[r2SCAN] O-deficient site (V_O) with added N close to the a-HfO2/a-InGa3Zn2O8 interface, depth in a-HfO2 = 0.1 Å, relative to interface 2 (remark: one site in one model; the defect moves or rebonds away from this site; a lower structure may be missing; includes a wider rearrangement of the stack; not checked against measurements): energy released on binding a free N atom, with the defect in charge state +2 both before and after = 1.69 eV
[r2SCAN] O-deficient site (V_O) with added N close to the a-HfO2/a-In3GaZn2O8 interface, depth in a-In3GaZn2O8 = 0.5 Å, relative to interface 1 (remark: one site in one model; a lower structure may be missing; not checked against measurements): energy required to remove the N atom to a free atom, with the Fermi level at midgap of amorphous In3GaZn2O8 = 3.18 eV
[r2SCAN] O-deficient site (V_O) with added N close to the a-SiO2/a-InGaZnO4 interface, depth in a-InGaZnO4 = 1.2 Å, relative to interface 2 (remark: one site in one model; includes a wider rearrangement of the stack; not checked against measurements): energy released on binding a free N atom, with the defect in charge state +1 both before and after = 2.80 eV
[r2SCAN] O-deficient site (V_O) with added N close to the a-Al2O3/a-InGa3Zn2O8 interface, depth in a-InGa3Zn2O8 = 2.6 Å, relative to interface 1 (remark: one site in one model; not checked against measurements): energy released on binding a free N atom, with the defect in charge state +1 both before and after = 4.51 eV, energy released on binding a free N atom, with the defect in charge state 0 both before and after = 3.99 eV
[r2SCAN] an O vacancy with added N near the interface of amorphous Al2O3 on amorphous InGaZnO4, 1.6 Å into the amorphous InGaZnO4 from interface 2 (remark: one site in one model; includes a wider rearrangement of the stack; a lower structure may be missing; not checked against measurements): energy released on binding a free N atom, with the defect in charge state +2 both before and after = 1.27 eV, energy required to remove the N atom to a free atom, with the Fermi level at the CBM of amorphous InGaZnO4 = 3.77 eV
[HISS] O-deficient site (V_O) with added N close to the a-Al2O3/a-InGaZn4O7 interface, depth in a-InGaZn4O7 = 2.2 Å, relative to interface 1 (remark: one site in one model; a lower structure may be missing; the passivant doesn't stay bonded at the defect; includes a wider rearrangement of the stack; not checked against measurements): binding energy Eb referenced to an isolated N atom, positive for a bound state, for the Fermi level at the valence band maximum of amorphous InGaZn4O7 = 5.49 eV
[HSE06] O-deficient site (V_O) with added N close to the a-HfO2/a-InGaZn4O7 interface, depth in a-InGaZn4O7 = 1.8 Å, relative to interface 1 (remark: one site in one model; a lower structure may be missing; not checked against measurements): energy required to remove the N atom to a free atom, with the Fermi level at the CBM of amorphous InGaZn4O7 = 2.90 eV
[r2SCAN] nitrogen-decorated oxygen vacancy close to the a-Al2O3/bixbyite-In2O3(001) interface, depth in a-Al2O3 = 0.1 Å, relative to interface 1 (remark: one site in one model; a nearby site is lower; a lower state of another sort isn't counted; a lower structure may be missing; not checked against measurements): binding energy relative to an isolated N atom with the Fermi level at the conduction band minimum of bixbyite In2O3 (positive = bound) = 3.87 eV
[r2SCAN] O-deficient site (V_O) with added N close to the a-HfO2/a-In2O3 interface, depth in a-HfO2 = 5.4 Å, relative to interface 1 (remark: one site in one model; a nearby site is lower; a lower state of another sort isn't counted; a lower structure may be missing; not checked against measurements): energy required to remove the N atom to a free atom, with the Fermi level at the CBM of amorphous In2O3 = 3.23 eV